| crystal | space group | functional | result |
|---|---|---|---|
| CON6 | Pnma | r2SCAN + spin-orbit coupling | valence spin splitting 0.00 meV; valence spin splitting coefficient α 0.00 eV Å; conduction spin splitting 0.00 meV; conduction spin splitting coefficient α 0.00 eV Å |
| VPd2Au6 | C2/m | r²SCAN | volume 17 Å³ per atom |
| C5H6O3 | P212121 | r2SCAN+rVV10 shifted to the HSE06 gap | refractive index at 589 nm (along a) 1.60; refractive index at 589 nm (along b) 1.55; refractive index at 589 nm (along c) 1.70 |
| Rb2Bi2(SeO3)3F2 | Cm | r²SCAN | bulk over shear modulus 2.27; longitudinal sound speed 3.42 km/s; transverse sound speed 1.80 km/s; mean sound speed 2.01 km/s; Debye temperature 234 K; minimum lattice thermal conductivity 0.59 W/(m K) |